crystal; case; functional; remark; result
bare (111) face of copper; "reaction [C2H3O2]* + Ru(chd)(CO)3 → [C2H3O2]Ru(chd)(CO)2* + CO (Ru(chd)(CO)3 = tricarbonyl(1,3-cyclohexadiene)ruthenium) at a full inhibitor layer of acetic acid (bound by AcOH → C2H3O2* + ½ H2; 6.7 per nm²), 1.48 nm² cell"; r2SCAN+rVV10; "not checked against measurements; an unconfirmed saddle"; "transition-state energy (relative to the separated reactants) 1.80 eV; activation barrier (from the adsorbed state) 2.21 eV"
bare W(110); "reaction [C4H9S]* + Ta(NtBu)(NMe2)3 → NMe2* + [C4H9S]Ta(NtBu)(NMe2)2 (Ta(NtBu)(NMe2)3 = (tert-butylimido)tris(dimethylamido)tantalum) at a full inhibitor layer of butanethiol (bound by BuSH → C4H9S* + ½ H2; 6.1 per nm²), less one molecule per cell,, 1.48 nm² cell"; optB88-vdW//r2SCAN+rVV10; "not checked against measurements; from a constrained structure, not a true saddle; the reference layer relaxed to a lower form"; "transition-state energy (relative to the separated reactants) 5.29 eV; activation barrier (from the adsorbed state) 6.26 eV"
clean TiN(100); "reaction [C8H18O3P]* + Ru(tmm)(CO)3 → [C8H18O3P]Ru(tmm)(CO)2* + CO (Ru(tmm)(CO)3 = tricarbonyl(trimethylenemethane)ruthenium) at a full inhibitor layer of octylphosphonic acid (bound by OctPO3H2 → PC8H18O3* + ½ H2; 5.0 per nm²), less one molecule per cell,, 1.78 nm² cell"; rev-vdW-DF2//r2SCAN+rVV10; "not checked against measurements; from a constrained structure, not a true saddle"; transition-state energy (relative to the separated reactants) 3.64 eV
Si0.5Ge0.5(100) with OH on each dimer's Si and H on its Ge, on alternate sides of the row; "reaction Ru(tmm)(CO)3 → Ru(tmm)(CO)2* + CO (Ru(tmm)(CO)3 = tricarbonyl(trimethylenemethane)ruthenium) at a full inhibitor layer of (dimethylamino)trimethylsilane (bound by SiMe3(NMe2) + H* → SiC3H9* + C2H7N; 3.3 per nm²), less one molecule per cell,, 1.22 nm² cell"; r2SCAN+rVV10; "not checked against measurements; a spectator ligand has slipped on or left its metal; from a constrained structure, not a true saddle; one random arrangement of the alloy; the constraint may raise the top; the true top may be higher"; "transition-state energy (relative to the separated reactants) 1.50 eV; activation barrier (from the adsorbed state) 2.07 eV; shift of the transition-state energy by the inhibitor (inhibited less uninhibited surface, each at its best site) 0.44 eV"
clean NiAl(110); "reaction [C4H9S]* + MoCl5 → Cl* + [C4H9S]MoCl4 at a full inhibitor layer of butanethiol (bound by BuSH → C4H9S* + ½ H2; 6.5 per nm²), less one molecule per cell,, 0.92 nm² cell"; rev-vdW-DF2//r2SCAN+rVV10; "not checked against measurements; a lower path may exist; from a constrained structure, not a true saddle; the reference layer relaxed to a lower form; the top may be a constrained point on the way into the layer"; transition-state energy (relative to the separated reactants) 0.21 eV
non-crystalline HfO2 with 6.7 surface OH groups per square nanometer; "reaction O-[C6H12BO2]* + HfCl4 → O-HfCl3* + [C6H12BO2]Cl at a full inhibitor layer of pinacolborane (bound by HBpin + H* → BC6H12O2* + H2; 3.3 per nm²), less one molecule per cell,, 1.19 nm² cell"; HSE06-D3(BJ)//r2SCAN+rVV10; "not checked against measurements; one patch of a glass that a learned potential made"; "transition-state energy (relative to the separated reactants) 0.40 eV; activation barrier (from the adsorbed state) 1.15 eV; reaction energy (from the separated reactants to the adsorbed products) 0.18 eV; reaction energy (from the separated reactants to the separated products) 0.75 eV"
amorphous MoO3 with 4.1 OH per nm² (a model of molybdenum's native oxide); "reaction Ru(EtCp)(dmpd) → RuC14H20* (in which its Ru-C bond parts; Ru(EtCp)(dmpd) = (2,4-dimethylpentadienyl)(ethylcyclopentadienyl)ruthenium), 1.46 nm² cell"; rev-vdW-DF2//r2SCAN+rVV10; "r2SCAN+rVV10 missed its lab check on barriers; a spin crossing wasn't calculated; an approximate top, which may be no true saddle; its electronic state is in doubt; one patch of a glass that a learned potential made; the path was followed in a higher electronic state"; transition-state energy (relative to the separated reactants) -0.59 eV
bare c-TaN(100) (distorted); "reaction MoO2Cl2 → MoO2Cl* + Cl* at a full inhibitor layer of pyridine (bound by pyridine → C5H4N* + ½ H2; 5.2 per nm²), 1.54 nm² cell"; optB88-vdW//r2SCAN+rVV10; "not checked against measurements; the ideal slab's distortion is peculiar to this cell; the reference layer relaxed to a lower form"; "transition-state energy (relative to the separated reactants) 1.66 eV; shift of the transition-state energy by the inhibitor (inhibited less uninhibited surface, each at its best site) 6.73 eV; reaction energy (from the separated reactants to the adsorbed products) 0.35 eV"
W-terminated WC(0001), bare; "reaction Hf(NMe2)4 → Hf(NMe2)3* + NMe2* (Hf(NMe2)4 = tetrakis(dimethylamido)hafnium) at a full inhibitor layer of aniline (bound by aniline → C6H6N* + ½ H2; 3.4 per nm²), 0.88 nm² cell"; rev-vdW-DF2//r2SCAN+rVV10; "not checked against measurements; from a constrained structure, not a true saddle; the layer has a lower form"; "transition-state energy (relative to the separated reactants) 5.80 eV; shift of the transition-state energy by the inhibitor (inhibited less uninhibited surface, each at its best site) 8.42 eV"
bare a-Al2O3; "reaction [C6H5N]H* + Ru(EtCp)2 → [C6H5N]Ru(EtCp)* + EtCpH (Ru(EtCp)2 = bis(ethylcyclopentadienyl)ruthenium) at a full inhibitor layer of aniline (bound by aniline → C6H6N* + H*; 2.7 per nm²), 1.11 nm² cell"; ωB97M-V//r2SCAN+rVV10; "not checked against measurements; an unconfirmed saddle; one patch of a glass that a learned potential made"; "transition-state energy (relative to the separated reactants) 2.73 eV; activation barrier (from the adsorbed state) 4.29 eV"
non-crystalline InGaZnO4 with 6.9 surface OH groups per square nanometer; "reaction [C6H6N]* + Ru(tmm)(CO)3 → [C6H6N]Ru(tmm)(CO)2* + CO (Ru(tmm)(CO)3 = tricarbonyl(trimethylenemethane)ruthenium) at a full inhibitor layer of aniline (bound by aniline + OH* → C6H6N* + H2O; 4.3 per nm²), 1.16 nm² cell"; rev-vdW-DF2//r2SCAN+rVV10; "not checked against measurements; from a constrained structure, not a true saddle; one patch of a glass that a learned potential made; the slab has a lower form"; "transition-state energy (relative to the separated reactants) 3.54 eV; activation barrier (from the adsorbed state) 3.99 eV"
bare (0001) face of ruthenium; "reaction Ru(tmm)(CO)3 → Ru(tmm)(CO)2* + CO* (Ru(tmm)(CO)3 = tricarbonyl(trimethylenemethane)ruthenium) at a full inhibitor layer of FC6H4NH2 (bound by FC6H4NH2 → C6H5NF* + ½ H2; 2.5 per nm²), 1.57 nm² cell"; rev-vdW-DF2//r2SCAN+rVV10; "not checked against measurements; from a constrained structure, not a true saddle; the inhibitors move aside, over an unknown barrier; the top may be a constrained point on the way into the layer"; "transition-state energy (relative to the separated reactants) 1.20 eV; shift of the transition-state energy by the inhibitor (inhibited less uninhibited surface, each at its best site) 4.54 eV"
bare (0001) face of cobalt; "reaction C2H3O2* + H2 → AcOH + H* at a full inhibitor layer of acetic acid (bound by AcOH → C2H3O2* + ½ H2; 6.8 per nm²), 1.47 nm² cell"; RPBE//r2SCAN+rVV10; r2SCAN+rVV10 missed its lab check on layers' densities and losses; "transition-state energy (relative to the separated reactants) 0.77 eV; largest barrier from a minimum on the path itself 0.25 eV; reaction energy (from the separated reactants to the adsorbed products) -0.02 eV"
OH-covered wurtzite CoO(0001) (5.7 bridging OH/nm²) as a model for the native oxide on Co; "reaction O-[C4H12NSi]* + Hf(NMe2)4 → O-Hf(NMe2)3* + [C4H12NSi]NMe2 (Hf(NMe2)4 = tetrakis(dimethylamido)hafnium) at a full inhibitor layer of bis(dimethylamino)dimethylsilane (bound by SiMe2(NMe2)2 + H* → SiC4H12N* + C2H7N; 2.8 per nm²), 1.40 nm² cell"; HSE06-D3(BJ)//r2SCAN+rVV10; "not checked against measurements; from a constrained structure, not a true saddle; other bonds change too"; "transition-state energy (relative to the separated reactants) 4.22 eV; activation barrier (from the adsorbed state) 4.88 eV"
amorphous RuO2 film on Ru(0001) bearing 3.8 OH/nm² (model of the native oxide on Ru); "reaction C3H9OSi* + H2 → C3H10OSi + H* at a full inhibitor layer of (dimethylamino)trimethylsilane (bound by SiMe3(NMe2) + H* → SiC3H9* + C2H7N; 2.5 per nm²), 1.57 nm² cell"; RPBE//r2SCAN+rVV10; "r2SCAN+rVV10 missed its lab check on layers' densities and losses; an unconfirmed saddle; its electronic state is in doubt; one patch of a glass that a learned potential made; the saddle covers only part of the step; the top comes before the co-reactant splits"; "transition-state energy (relative to the separated reactants) 0.35 eV; largest barrier from a minimum on the path itself -0.18 eV"
amorphous SiO2 with 4.1 OH per nm²; "reaction O-H* + ZrCp(NMe2)3 → O-Zr(C5H5)(NMe2)2* + HNMe2 (ZrCp(NMe2)3 = (cyclopentadienyl)tris(dimethylamido)zirconium) at a full inhibitor layer of (dimethylamino)trimethylsilane (bound by SiMe3(NMe2) + H* → SiC3H9* + C2H7N; 2.8 per nm²), less one molecule per cell,, 1.45 nm² cell"; optB88-vdW//r2SCAN+rVV10; "not checked against measurements; an unconfirmed saddle; one patch of a glass that a learned potential made; the slab has a lower form"; "transition-state energy (relative to the separated reactants) -0.85 eV; activation barrier (from the adsorbed state) 0.19 eV"